Simulation summary

ruthenium diselenide (C2/m, #12), 2D sheet, thickness 1 layer by r²SCAN+D3(BJ) -> conduction band minimum below the vacuum level 4.4 eV
(101̄0) Ge₂K₂O₇Pb₂ surface (P3̄, #147), 10.0-Å-thick slab by HISS -> conduction band minimum below the vacuum level 1.9 eV
rubidium potassium iodide (Rb₄KI₅) (I4/mmm, #139), (110) facet, 14.5-Å-thick slab by vdW-DF-cx -> conduction band minimum below the vacuum level 1.9 eV
B2PSb (R3m), (11-20) surface, 8.6 Å film by TM -> conduction band minimum below the vacuum level 4.7 eV